Simulation summary

[harmonic transition-state theory on r2SCAN+rVV10//rev-vdW-DF2] reaction Ir(hfac)(CO)2* + H* → Ir(CO)2* + Hhfac* on Ir(211), Hhfac: hexafluoroacetylacetone (enol), hfac: hexafluoroacetylacetonate (remark: the same calculation in rev-vdW-DF2 missed its lab check on barriers; the path may rise further; only an estimate, as no saddle converged): log10 of the forward rate constant in s⁻¹ (200 °C, per site at unit coverages) = -1.4, log10 of the forward rate constant in s⁻¹ (300 °C, per site at unit coverages) = 1.2, log10 of the forward rate constant in s⁻¹ (400 °C, per site at unit coverages) = 3.1, log10 of the backward rate constant in s⁻¹ (300 °C, per site at unit coverages) = -0.6
[harmonic transition-state theory on r2SCAN+rVV10//rev-vdW-DF2] reaction Cu(P(CH3)3)(Cp)* + H* → Cu(P(CH3)3)* + CpH* on Al/Cu-terminated θ-CuAl2(101) (remark: the same calculation in rev-vdW-DF2 missed its lab check on barriers; only an estimate, as no saddle converged): log10 of the backward rate constant in s⁻¹ (300 °C, per site at unit coverages) = 2.1
[optB88-vdW//rev-vdW-DF2] Si₃H₈* → SiH₃SiHSiH₃* + H* on Br-precovered, Si-terminated tetragonal MoSi₂(112) (6.5 Br/nm²), in-plane cell area 1.24 nm² (remark: not checked against measurements; the surface itself rearranges; the layer rearranges into a higher form than its reference, and a lower one may exist; the layer has a lower arrangement that the search missed): reaction energy (each species adsorbed separately) = 0.08 eV
[HSE06 ΔSCF on r2SCAN geometries] amorphous In-Zn-O with In:Zn = 2:1, Zn atom (neighbours O at 2.00, 2.01, 2.13 and 2.32 Å; H at 1.74 Å; nearest metal In at 3.11 Å; 1.74 Å from the defect) at an O vacancy with one H 3.3 Å away (charge -1; as H on metal; the missing O was bonded to 3 In and 1 Zn; the metals nearest to the vacant site are In at 1.8 Å, In at 1.9 Å, In at 2.0 Å, In at 3.4 Å and In at 3.5 Å) (remark: not checked against measurements; a learned potential made the glass; metals trap two of the electrons, and in HSE06 such forms are almost never as stable as charge +1; without the cell's charged background, about 0.2 eV higher per unit of positive charge): core-level Zn 2p binding-energy shift (relative to its element's mean in the defect-free film) = 0.24 eV
[r²SCAN] interstitial La in amorphous CaMgSi₂O₆, net charge +3, mean of the cells (remark: a learned potential made the glass): Bader charge of La (at the transition state of migration) = 2.24 e, net spin moment (at the transition state of migration) = 0.0 μB, distance from La to its nearest atom (at the transition state of migration) = 2.27 Å, strain energy of the glass (at the transition state of migration) = 7.21 eV
[RPBE//r2SCAN+rVV10] N/InP(110) with 4.1 N atoms nm⁻² adsorbed on the originally clean surface, surface area of 1.47 nm² per cell (remark: a rebuilt layer, which a real surface needn't reach; r2SCAN+rVV10 missed its lab check on level shifts): shift of the vacuum level from the unmodified surface (against the potential deep in the slab) = -0.17 eV
[DD-r2SCAN] tungstenite (tungsten disulfide) (P6₃/mmc, No. 194), S monovacancy, μ_tot(q = 0) = 0 μB, μ_tot(q = -1) = 1 μB (remark: such values missed their lab check): vertical emission energy if radiative (electron capture at charge 0) = 0.35 eV, vertical photoionization energy (electron release from charge -1) = 0.55 eV, vertical emission energy if radiative (hole capture at charge -1) = 0.96 eV, vertical photoionization energy (hole release from charge 0) = 1.16 eV
[r2SCAN on HSE06 geometries] wurtzite AlN (P63mc), Ca on Al's site next to S on N's site, charge +1, spin 1/2, about Cs symmetry, nucleus: S with 3 Al at 2.18 to 2.19 Å and 1 Ca at 2.47 Å, part of the defect, 3.52 Å from the atom with the most spin: quadrupole coupling eQVzz/h of ³³S = 7.51 MHz, net spin on the atom (in its Voronoi cell) = 0.002 electrons
[PBEsol on rescaled r2SCAN geometries] additional B atom in a-Ti₄₂Si₈N₅₀, in one cell, at the highest saddle of the easiest endless path, with nearby atoms N 1.39, Si 1.90, Si 2.14, Ti 2.15 Å away, without zero-point energy (remark: not checked against measurements; the glass itself settled at a site, which makes this unsure; a cell of the glass isn't fully settled; the settled glass's own saddles weren't calculated, which makes the barrier unsure; for H in metallic glasses such barriers are mostly above the measured ones; a learned potential made the glass): activation energy of diffusion = 3.08 eV
[HSE06//r2SCAN+rVV10] initially bare rutile TiO2(110), after replacing 7.8 O per nm² by S, reaction O(surface) + H2S(g) → S(surface) + H2O(g), surface area of 1.15 nm² per cell (remark: not checked against measurements; sensitive to the slab's thickness): mean reaction energy (from zero up to this coverage) = 0.71 eV, mean reaction energy (from 5.2 per nm² up to this coverage) = 0.75 eV
[PBEsol] amorphous InGaZnO₄ slab bearing 6.9 OH per square nanometer of surface, band of the antisymmetric C-H stretch of CH3 bonded to C (4 modes per cell) at the reacting site before the step O-H* + O-SiH2(NEt2)* → (O)2SiH2* + HNEt2 (earlier: SiH2(NEt2)2 binds at O-H and loses NEt2 as HNEt2), in-plane cell area of 1.2 nm² (remark: one small patch, and a learned potential made the glass): mean length of the stretching bonds = 1.103 Å
[r2SCAN ΔSCF on HSE06 geometries] amorphous Al₂O₃ film on amorphous InGaZnO₄, O atom (bonded to 1 H at 0.97 Å, 1 Zn at 2.15 Å and 2 In at 2.30 to 2.40 Å; bonded to the added H; 6.9 Å into the amorphous InGaZnO4 from the other interface) at an O vacancy with added 2 H (charge +2; 6.8 Å into the amorphous InGaZnO4 from the interface) in a stack (remark: atoms' shifts narrowly missed their lab check; one small model of the interface; includes a wider rearrangement of the stack; atoms move off their sites): core-level O 1s binding-energy shift (relative to the same atom without the defect) = 2.28 eV
[r²SCAN] Σ9 (221) symmetric tilt grain boundary about the [11̄0] axis in CsCl-type RuAl with Mn in place of Al, solute coverage 1.25 atoms/nm² (remark: not checked against measurements; the solute's site lies off the boundary plane): segregation energy from the same sort of site in bulk RuAl (negative if bound) (most stable site) = -0.03 eV
[r²SCAN] amorphous Ga-Zn-O with Ga:Zn = 5:1, Ga atom (bonded to 4 O; 3.99 Å from the defect) at an O vacancy with one H 2.0 Å away (charge -1; as H on metal; the missing O was bonded to 3 Ga; the metals nearest to the vacant site are Ga at 1.2 Å, Ga at 1.5 Å, Ga at 2.9 Å, Ga at 3.3 Å and Ga at 3.5 Å) (remark: not checked against measurements; a learned potential made the glass; metals trap two of the electrons; includes a lasting rearrangement of the glass; without the cell's charged background, about 0.2 eV higher per unit of positive charge; with the core hole its sign may differ): initial-state Ga 1s binding-energy shift (relative to its element's mean in the defect-free film) = 0.46 eV, initial-state Ga 1s binding-energy shift (relative to the same atom without the defect) = 0.06 eV
[r²SCAN] a-InGaZnO (In:Ga:Zn = 2:3:1), O atom (bonded to 1 In and 2 Ga; 3.97 Å from the defect) at interstitial H (charge +1; as a hydroxyl; nearest metals Ga at 2.5 Å, Zn at 2.6 Å, Zn at 2.8 Å, In at 2.9 Å and In at 2.9 Å) (remark: not checked against measurements; a learned potential made the glass; without the cell's charged background, about 0.2 eV higher per unit of positive charge; with the core hole its sign may differ): initial-state O 1s binding-energy shift (relative to its element's mean in the defect-free film) = -0.17 eV, initial-state O 1s binding-energy shift (relative to the same atom without the defect) = 0.10 eV
[r2SCAN ΔSCF on r2SCAN+rVV10 geometries] clean (100) facet of the cubic polymorph of TaN (distorted structure), Hf atom (bonded to 4 I, and to N of the surface) of intact adsorbed HfI4, surface concentration Γ = 0.65 nm⁻² (remark: its lab check passed, but had no case like this; the thin slab distorts; the surface is metastable, as it has a lower form; the slab is probably too thin, so it may be 0.4 eV off; its calibration, in a metal, may not carry over; less sure for a transition metal in a compound): core-level Hf 4f7/2 binding energy (from the Fermi level, calibrated to one measured line) = 15.43 eV
[HSE06 on r2SCAN geometries] amorphous In-Zn oxide (In:Zn = 1:1), In atom (bonded to 6 O; 3.44 Å from the defect) at an O vacancy with one H 2.3 Å away (charge -1; as H on metal; the missing O was bonded to 1 In and 3 Zn; the metals nearest to the vacant site are In at 1.5 Å, Zn at 1.7 Å, Zn at 1.9 Å, Zn at 2.4 Å and Zn at 3.4 Å) (remark: such values missed their lab check, which had only other elements; a learned potential made the glass; it may ionize in a larger cell; metals trap two of the electrons, and in HSE06 such forms are almost never as stable as charge +1): quadrupole coupling C_Q of ¹¹⁵In = 266 MHz
[PBEsol (partly with r2SCAN force constants) + T-matrix and Boltzmann transport] monoclinic ZrO2 (P21/c), Ge on Zr's site, neutral, averaged over directions (remark: the same calculation in r2SCAN missed its lab check; the host's anharmonic force constants fit less well than usual): lattice thermal conductivity at 300 K (1e17 defects/cm³) = 10.7 W/(m K), lattice thermal conductivity at 300 K (1e18 defects/cm³) = 10.7 W/(m K), lattice thermal conductivity at 300 K (1e19 defects/cm³) = 10.6 W/(m K), lattice thermal conductivity at 300 K (1e20 defects/cm³) = 9.77 W/(m K), lattice thermal conductivity at 300 K (1e21 defects/cm³) = 6.54 W/(m K)
[r²SCAN] wurtzite gallium nitride, B dopant on a Ga site complexed with an O dopant on a N site, charge +1, Cs symmetry, local vibrational mode: the 6th highest of 10, mostly of atoms other than the defect's B and O, in a phonon gap (remark: its lab check passed, but had no case like this): harmonic wavenumber = 497 cm-1
[HSE06 on r2SCAN+rVV10 geometries] Zn-Si codoped zincblende Al₀.₇₅Sc₀.₂₅N with 4.17% and 4.17% of the cations replaced, respectively, cell and ions relaxed to zero stress, single Al₃₂Sc₁₂Si₂Zn₂N₄₈ SQS cell (remark: not checked against measurements): energy relative to the wurtzite phase = 108.1 meV per formula unit
[r²SCAN] Mo (Im-3m), Cu-Cl pair (Cu on Mo's site and Cl on Mo's site), 108-site supercell, 2.40 Å apart, on lattice sites 2.73 Å apart, sharing no host neighbours (remark: this method missed its lab check on indium's pairs in Cu and Ag): binding energy (positive if they attract) = 0.269 eV
[harmonic transition-state theory on rev-vdW-DF2] dissociation of adsorbed CH₃OH into adsorbed CH₃ and OH on Si/Ti-terminated C54-TiSi₂(131) (axis setting a < b < c) (remark: this method missed its lab check on barriers): log10 of the forward rate constant in s⁻¹ (200 °C) = 1.9, log10 of the forward rate constant in s⁻¹ (300 °C) = 4.1, log10 of the forward rate constant in s⁻¹ (400 °C) = 5.7, log10 of the backward rate constant in s⁻¹ (300 °C, per site at unit coverages) = -8.0, log10 of the reaction probability per collision from the gas (300 °C) = -0.9
[r2SCAN+rVV10] amorphous SiO2 with 4.1 OH per nm², band of the Si-O stretch of OH bonded to Si (mixed with the motion of the slab's own bonds; Si-O stretch of O bonded to Mo and Si; the higher in wavenumber of 2 such; 4 modes per cell) at the reacting site after the step O-H* + O-MoOCl3* → (O)2MoOCl2* + HCl (earlier: MoOCl4 binds at O-H and loses Cl as HCl), 1.5 nm² cell (remark: such values missed their lab check in r2SCAN+rVV10; one small patch, and a learned potential made the glass; the product may have lower forms): harmonic wavenumber of the band's lowest mode = 961 cm-1, harmonic wavenumber of the band's highest mode = 1019 cm-1, harmonic wavenumber (as seen by a field normal to the surface) = 1009 cm-1, harmonic wavenumber (as seen by a field parallel to the surface) = 998 cm-1
[r²SCAN] Ru (P63/mmc), ordered alloy with Y on 1 of 16 Ru sites, neutral Ru15Y cell of symmetry P-6m2: mean lattice constant a (of the host's cell) = 2.737 Å, mean lattice constant c (of the host's cell) = 4.352 Å